First-principles data

According to PBE0, ordered Sn0.25Ge0.125Si0.625 in P1, triclinic has a computed energy gap of 1.43 eV.
At the PBE level, the (001) Ta2ZrC3 surface in Immm, orthorhombic (14.5 Å thin film) shows a work function φ of 4.23 eV.
According to PBE, a (100)-oriented surface of diplatinum silicide (Pt2Si) in I4/mmm, tetragonal (4.0 Å thin film) has a mean density of states in a window of roughly ±0.2 eV centred on E_F of 0.437 states/eV per atom.
According to PBEsol, the (11-20) SnPbTe2 surface in R-3m, rhombohedral (9.0 Å thin film) has a surface energy σ of 0.32 J m-2.
At the HSE06 level, the (010) ordered GeS0.2Se0.2Te0.6 surface in Cm, monoclinic (6.2 Å thin film) shows a computed energy gap of 1.12 eV.
At the PBEsol level, a nanosheet of gallium selenide (GaSe) shows a computed energy gap of 2.10 eV.
At the PBE+D3(BJ) level, ScSbSe2Te in R3m, rhombohedral shows a polycrystalline shear modulus in the Voigt-Reuss-Hill approximation of 27.34 GPa, a Young's modulus (Voigt–Reuss–Hill average) of 67.78 GPa, an elastic modulus C11 of 89.11 GPa, an elastic modulus C12 of 24.19 GPa and an elastic modulus C13 of 24.43 GPa.
At the PBE level, the (100) NiCo2VSi2 surface in Pmn21, orthorhombic (7.3 Å thin film) shows a mean distance to the closest neighbouring atom of 2.257 Å and a minimum interatomic distance of 2.157 Å.
At the HSE06@PBE level, a (110)-oriented surface of aluminum tantalate (AlTaO4) in I41md, tetragonal (9.2 Å thin film) shows a computed direct band gap of 4.965 eV.
According to r2SCAN, a nanosheet of gallium(II) sulfide (GaS) in R3m, rhombohedral (1-layer slab) has an electron affinity (EA) of 3.73 eV.
According to MS2, Hf4CN3 in Pm-3m, cubic has a mean density of states in a window of roughly ±0.4 eV centred on E_F of 0.273 states/eV per atom.
According to PBE, a Nb-for-Zr substitution (NbZr) (site 2 of 2) in ordered Hf0.25Zr0.75O2 in Pmm2, orthorhombic (1 out of 6) (remark: doubtful: it includes the strain energy of another functional's geometry) has a ΔE_sub of 3.35 eV.
According to PBE0, a Si-for-N substitution (SiN) in 3C-aluminum nitride (1 out of 27) has a computed energy separation between the highest filled and lowest empty states of 0.000 eV, a net spin magnetization integrated over the cell of 1 Bohr magnetons and a max. atomic spin moment m_s of 0.203 Bohr magnetons.
At the PBEsol level, the (001) Zn2C surface in P42/mnm, tetragonal (4.9 Å thin film) shows a work function φ of 4.53 eV.
According to PBE, the (001) B31 nickel monosilicide surface (11.3 Å thin film) has a surface energy σ of 1.89 J m-2.
At the PBEsol level, a nanosheet of ordered Hf0.75Zr0.25Se1.25S0.75 shows a hole effective mass (harmonic mean over directions) of 0.182 m_0.